fluorinated monoclinic HfO2(-111) with a surface F density of 18.3 × 10¹⁴ cm⁻², surface Hf atom (bonded to 4 F and 4 O; 2.2 Å below the adsorbate-free surface's top heavy atom; one of 2 alike) beside reacted HfI4 (split into HfI3 (on F) and I (on Hf)), coverage 0.76 per nm² by HSE06 ΔSCF on r2SCAN+rVV10 geometries (remark: its lab check passed, but had no case like this; the surface is metastable, as it has a lower form; other products may be lower; less sure, as electrons probably drifted into a level that the hole pulls down; less sure for a transition metal in a compound) => core-level Hf 4f7/2 binding-energy shift (relative to the substrate's own line) 0.96 eV